Computed values

formula & symmetry & case & theory & calculated band gap E_g [eV] \\
\hline
CdSn3O4 & - & sheet, +2% uniaxial strain in its plane, at right angles to a shortest lattice vector, other dimensions held & HSE06@PBE & 2.7 \\
PbIrPAs & No. 156 & -1% (0001) biaxial strain & DFT-r2SCAN & 0.0 \\